Compound, Space group, Case, Method, Remark, Substitution energy E_sub [eV]
Li2CoSnS4, Pc, "substitutional Fe on the Co site, substitution level 1/4", vdW-DF2, doubtful: it includes the strain energy of another functional's geometry, -0.12
HfTa2Nb3C6, P3m1, "substitutional Ge on the C site (site 5 of 6), substitution level 1/24", MACE-MPA-0 (machine-learned potential), -, 3.02
RbKAuSb, P2_1/m, "substitutional Ba on the Rb site, substitution level 1/8", r²SCAN+D3(BJ), -, -0.07
Ta2Fe3Ni, R-3m, "substitutional Mo on the Ta site, substitution level 1/8", SevenNet-0 (machine-learned potential), -, 0.08
CaScTiPt2, I-4m2, "substitutional Nb on the Sc site, substitution level 1/5", HSE06, -, 1.23
RuCo2Ni3Al6, Pmm2, "substitutional Cu on the Ni site (next to 8 Al, 5 Ni and 1 Ru), substitution level 1/6", r²SCAN, -, 0.77
Pb5Sn2Se7, C2/m, "substitutional I on the Se site (site 4 of 4), substitution level 1/14", r²SCAN+rVV10+SOC, doubtful: it includes the strain energy of another functional's geometry, 0.26
V2GaC, P63/mmc, "Cl substituting for C, 1 in 8", SevenNet-0 (machine-learned potential), -, 3.34
L21 TiCu2Al, -, "substitutional Ta on the Cu site, substitution level 1/16", vdW-DF3-opt1, doubtful: it includes the strain energy of another functional's geometry, 1.52
HfZr4CN4, I4mm, "substitutional O on the N site (site 2 of 4), substitution level 1/20", PBEsol, -, -1.58
2H-tantalum disulfide, P6_3/mmc, "substitutional Mg on the Ta site, substitution level 1/8", HSE06+D3(BJ), -, 2.31
Nb2VMo, F-43m, "substitutional Hf on the vanadium site, substitution level 1/8", r²SCAN, -, 0.41
Y2CoIn8, Cmmm, "substitutional Lu on the Y site, substitution level 1/6", r²SCAN, -, 0.45
Sr2MnCu3As4, P-4m2, "substitutional Sb on the As site (site 2 of 3), substitution level 1/16", MACE-MPA-0 (machine-learned potential), not the ground state, 0.47
MgNi2P2, I4/mmm, "Co substituting for Ni, 1 in 10", AM05, doubtful: it includes the strain energy of another functional's geometry, -0.09
Ca2SnSe4, Pbam, "substitutional Br on the Se site (next to 4 Ca and 1 Sn), substitution level 1/16", HSE06, -, -0.38
Ca3RhZn3, P-1, "Al substituting for Zn (3-fold site), 1 in 12", r²SCAN, -, -0.56
In5Ga3Sb8, P1, "substitutional Sn on the Ga site (site 3 of 3), substitution level 1/6", PBEsol, doubtful, 0.52
Sc5Hf3N8, R-3m, "substitutional B on the N site (next to 3 Hf and 3 Sc), substitution level 1/16", r²SCAN, -, 3.49
Ga7AsSb6, Imm2, "substitutional Sn on the Sb site (site 3 of 3), substitution level 1/12", LDA, doubtful: it includes the strain energy of another functional's geometry, 0.61
TaPt2Se6, P-3m1, "Bi substituting for Ta, 1 in 4", rVV10, -, 1.23
Zn3V2O8, Cmce, "Te substituting for Zn (site 1 of 2), 1 in 6", N12, -, 3.89
WSnS4, -, "substitutional Cr on the Sn site in a sheet, substitution level 1/6", HSE06, -, -1.71
AlNbCN, P3m1, "substitutional Mo on the Nb site (next to 1 C and 4 N), substitution level 1/12", r²SCAN+rVV10, -, 1.33
La2Ag3CuAl4, C222, "substitutional Ba on the La site, substitution level 1/6", PBEsol, -, 0.98
Rh4CuAl3, Pmmm, "Pt substituting for Rh (next to 8 Al and 6 Rh), 1 in 16", BEEF-vdW, doubtful: it includes the strain energy of another functional's geometry, 0.02
cubic palladium diselenide, -, "substitutional As on the Pd site, substitution level 1/8", MACE-MPA-0 (machine-learned potential), -, 1.30
ZrNb3C2N2, P4/mmm, "Pb substituting for Zr, 1 in 4", OFR2, doubtful: it includes the strain energy of another functional's geometry, 7.50
FePt5, C2/m, "substitutional Al on the Pt site (site 2 of 3), substitution level 1/40", r²SCAN, -, -2.05
rock-salt yttrium nitride, Fm-3m, "substitutional Pt on the Y site, substitution level 1/16", HSE06, doubtful: it includes the strain energy of another functional's geometry, 6.67
Hf5Ru3, P4/mmm, "substitutional Pd on the Ru site (site 1 of 2), substitution level 1/12", r²SCAN+SOC, doubtful: it includes the strain energy of another functional's geometry, 0.15
Co2Zr3Si4, C2/m, "Mo substituting for Zr (13-fold site), 1 in 9", HSE06, -, 1.69